Crystal & Symmetry & Theory & Result \\
\hline
VPt8Ga2 & C2/m & r²SCAN & magnitude of the Ga quadrupole coupling constant 18.7 MHz; max. NQR freq. (Ga) 9.77 MHz \\
CuS2Cl & P21/c & r2SCAN+rVV10 & magnitude of the Cl quadrupole coupling constant 16.4 MHz; max. NQR freq. (Cl) 8.96 MHz \\
CsK$_{3}$In$_{2}$Cl$_{6}$ & C2/m & r2SCAN+rVV10 & magnitude of the In quadrupole coupling constant 37.8 MHz; max. NQR freq. (In) 6.27 MHz \\
CsPaPt2Sb2 & P-3m1 & r2SCAN+rVV10 & magnitude of the Sb quadrupole coupling constant 150 MHz; max. NQR freq. (Sb) 45.1 MHz \\